With HSE06, we obtain for Pb2ZrTiO6 (I4mm) a calculated smallest valence-to-conduction band gap at the same k-point of 3.788 eV.
Calculations on ordered Na0.5Li0.5GaSe2 (C222_1) with PBE yield an electron effective mass of 0.26 m_e.